{"formula": "C14H13Cl2NO3", "sg": "P-1", "xc": "r2SCAN+rVV10", "zz component of the N electric-field-gradient tensor in its principal axis system [×10²¹ V/m²]": -10.4, "quadrupole asymmetry parameter for nitrogen": 0.94, "N quadrupolar coupling magnitude [MHz]": 5.14, "highest N NQR frequency [MHz]": 5.07}
{"formula": "LaAu5In", "sg": "I-4m2", "xc": "r²SCAN", "zz component of the La electric-field-gradient tensor in its principal axis system [×10²¹ V/m²]": -3.50, "quadrupole asymmetry parameter for lanthanum": 0.00, "La quadrupolar coupling magnitude [MHz]": 17.4, "highest La NQR frequency [MHz]": 3.73, "zz component of the In electric-field-gradient tensor in its principal axis system [×10²¹ V/m²]": -5.61, "quadrupole asymmetry parameter for indium": 0.00}
{"formula": "Ba6AsN2Br3", "sg": "C2/m", "xc": "r2SCAN+rVV10", "zz component of the As electric-field-gradient tensor in its principal axis system [×10²¹ V/m²]": 3.77, "quadrupole asymmetry parameter for arsenic": 0.03, "As quadrupolar coupling magnitude [MHz]": 28.3, "highest As NQR frequency [MHz]": 14.2, "zz component of the N electric-field-gradient tensor in its principal axis system [×10²¹ V/m²]": 0.46, "quadrupole asymmetry parameter for nitrogen": 0.10}
{"formula": "Y2Co(SO4)2(TeO3)2", "sg": "P-1", "xc": "r2SCAN+U", "zz component of the Y electric-field-gradient tensor in its principal axis system [×10²¹ V/m²]": -2.60, "quadrupole asymmetry parameter for yttrium": 0.85, "zz component of the Co electric-field-gradient tensor in its principal axis system [×10²¹ V/m²]": 10.4, "quadrupole asymmetry parameter for cobalt": 0.39, "Co quadrupolar coupling magnitude [MHz]": 106, "highest Co NQR frequency [MHz]": 22.4}